| Crystal | Case | Method | Remark | Result |
|---|---|---|---|---|
| outward N diffusion at Ru(10-11) | adsorbate density 10.6 N nm⁻² (7/cell), subsurface-to-surface path of the weakest-bound atom between its lowest-energy sites, initial depth up to 2.15 Å, remaining adsorbates on the surface | RPBE + harmonic transition-state theory on rescaled rev-vdW-DF2 geometries and vibrations | not checked against measurements; the highest saddle may be that of a move along the surface | lg(k/s⁻¹) at 200 °C 0.5; lg(k/s⁻¹) at 300 °C 2.7; lg(k/s⁻¹) at 400 °C 4.3 |
| hydrogenated amorphous silicon, with 10% H (modelled as H12Si108) | reaction Si-Si + CH3OH → Si-OCH3 + H-Si of one molecule with one Si-Si bond, at one 2.29 Å bond picked as typical, with the attacked Si bonded to 2 H and 2 Si, and the leaving Si to 4 Si at angles of 101°, 103° and 132° to the bond | transition-state theory on r2SCAN+rVV10 | not checked against measurements; a learned potential made the glass; other bonds change too; may be several orders of magnitude too high; the highest of 2 saddles; the attacked bond doesn't fully break; a higher saddle may lie on the way; no tunnelling or back reaction | log₁₀ of the elementary-step rate constant in s⁻¹ once the molecule has reached the bond, at 25 °C -13.4 |
| inward diffusion of C at the W(100) surface | 1.2 C atoms/nm², from its most stable site on the surface to that up to 2.15 Å deep | RPBE + harmonic transition-state theory on rescaled rev-vdW-DF2 geometries and vibrations | the same calculation in rev-vdW-DF2 missed its lab check | lg(k/s⁻¹) at 200 °C -15.4; lg(k/s⁻¹) at 300 °C -10.4; lg(k/s⁻¹) at 400 °C -6.9 |
| amorphous MgSiO3 | reaction Mg-O + NH3 → Mg-NH2 + H-O of one molecule with one Mg-O bond, at one 2.09 Å bond picked as typical, with the attacked Mg bonded to 5 O, and the leaving O to 1 Si and 3 Mg at angles of 91°, 95° and 104° to the bond | transition-state theory on r2SCAN+rVV10 | not checked against measurements; a learned potential made the glass; other bonds change too; the search is unsure in glasses with a metal; includes the molecule's move from another atom, where it may react more easily; rough, as the saddle's unstable mode wasn't resolved; a higher saddle may lie on the way; no tunnelling or back reaction | log₁₀ of the elementary-step rate constant in s⁻¹ once the molecule has reached the bond, at 400 °C 9.1; log₁₀ of the elementary-step rate constant in s⁻¹ once the molecule has reached the bond, at 900 °C 10.8 |
| S ingress at the Si-terminated (111) face of TiSi2 (C54) | Miller indices for a < b < c, sulfur at 1.5 atoms/nm², surface-to-subsurface, from the lowest-energy surface site to the lowest-energy site 0–2.15 Å deep | rev-vdW-DF2 + harmonic transition-state theory | not checked against measurements; the clean surface is partly reconstructed; the saddle leads to a state with a displaced host atom | lg(k/s⁻¹) at 200 °C -24.0; lg(k/s⁻¹) at 300 °C -17.6; lg(k/s⁻¹) at 400 °C -13.1 |
| C out-diffusion at the Ni/Si-terminated NiSi(010) surface | axes b < a < c, 1.7 C atoms/nm², from its most stable site up to 2.15 Å deep to that on the surface | r2SCAN+rVV10 + harmonic transition-state theory on rescaled rev-vdW-DF2 geometries and vibrations | not checked against measurements; a host atom moved far off its site; the saddle leads to a state with a displaced host atom | lg(k/s⁻¹) at 200 °C 4.8; lg(k/s⁻¹) at 300 °C 6.2; lg(k/s⁻¹) at 400 °C 7.2 |
| near-surface outward diffusion of atomic F in the Al-terminated NiAl(100) slab | fluorine at 1.5 atoms/nm², resurfacing from the most favorable site at most 2.15 Å deep to the most favorable surface site | RPBE + harmonic transition-state theory on rescaled rev-vdW-DF2 geometries and vibrations | not checked against measurements | lg(k/s⁻¹) at 200 °C 6.9; lg(k/s⁻¹) at 300 °C 7.9; lg(k/s⁻¹) at 400 °C 8.7 |
| inward migration of B at Si-terminated MnP-type RhSi(011) | axis order b < a < c, 1.3 nm⁻² of B, most stable site (depth ≤ 2.15 Å) to most stable site (depth 2.15–4.3 Å) | rev-vdW-DF2 + harmonic transition-state theory | not checked against measurements; metastable, as a structure with a displaced host atom lies lower | lg(k/s⁻¹) at 200 °C -1.6; lg(k/s⁻¹) at 300 °C 1.0; lg(k/s⁻¹) at 400 °C 2.7 |
| amorphous HfSiO4 | reaction Si-O + CH3OH → Si-OCH3 + H-O of one molecule with one Si-O bond, at one 1.62 Å bond picked as typical, with the attacked Si bonded to 4 O, and the leaving O to 2 Si at an angle of 133° to the bond | transition-state theory on r2SCAN+rVV10 | not checked against measurements; a learned potential made the glass; may be several orders of magnitude too high; the search is unsure in glasses with a metal; no tunnelling or back reaction | log₁₀ of the elementary-step rate constant in s⁻¹ once the molecule has reached the bond, at 25 °C 1.2; log10(r/s⁻¹) for the per-bond rate r at 25 °C and an equilibrium gas pressure of 1 bar -27.0 |
| outward C diffusion at Mo(111) | carbon at 1.9 atoms/nm², resurfacing from the most favorable site at most 2.15 Å deep to the most favorable surface site | r2SCAN+rVV10 + harmonic transition-state theory on rescaled rev-vdW-DF2 geometries and vibrations | the same calculation in rev-vdW-DF2 missed its lab check | lg(k/s⁻¹) at 200 °C -3.1; lg(k/s⁻¹) at 300 °C -0.3; lg(k/s⁻¹) at 400 °C 1.7 |
| organosilicate glass (SiCOH) with 25% of its bridges as Si-CH2-Si (Si32C16O48H32 model) | reaction Si-C + H2S → Si-SH + H-C of one molecule with one Si-C bond, single typical site: bond length 1.86 Å, Si under attack with 2 O and 2 C neighbors, departing C with 2 H and 2 Si neighbors and angles to the bond of 107°, 110° and 115° | transition-state theory on r2SCAN+rVV10 | not checked against measurements; the glass is a bond-switching model; may be several orders of magnitude too high; no tunnelling or back reaction | log₁₀ of the elementary-step rate constant in s⁻¹ once the molecule has reached the bond, at 25 °C -38.6; log10(r/s⁻¹) for the per-bond rate r at 25 °C and an equilibrium gas pressure of 1 bar -38.8 |
| inward diffusion of O at the Si/Ti-terminated Ti5Si3(0001) surface | 2.1 O atoms/nm², from its most stable site on the surface to that up to 2.15 Å deep | RPBE + harmonic transition-state theory on rescaled rev-vdW-DF2 geometries and vibrations | not checked against measurements | lg(k/s⁻¹) at 200 °C -0.6; lg(k/s⁻¹) at 300 °C 1.8; lg(k/s⁻¹) at 400 °C 3.4 |